[GAM] ScCuB(100) surface (Cmcm, No. 63), film thickness 3.4 Å: near-Fermi-level density of states (DOS, window half-width ≈ 0.2 eV) = 1.009 states/eV per atom
[HSE12s] In5As2Sb3 (C2/m), (100) surface, 11.9 Å film (remark: doubtful: the cells may differ in a second way, such as a distortion that only some of them made, so their differences needn't come from the stated change): near-Fermi-level density of states (DOS, window half-width ≈ 0.2 eV) = 0.279 states/eV per atom
[BEEF-vdW] Pd2Te3(11-20) surface (R-3, No. 148), film thickness 10.6 Å: near-Fermi-level density of states (DOS, window half-width ≈ 0.2 eV) = 0.503 states/eV per atom
[r²SCAN+rVV10] IrCo (P-6m2): near-Fermi-level density of states (DOS, window half-width ≈ 0.2 eV) = 0.804 states/eV per atom, average v_F = 4.166 10⁵ m/s, spin polarisation in the vicinity of the Fermi level = -26.35 %, maximum local spin moment = 2.112 μ_B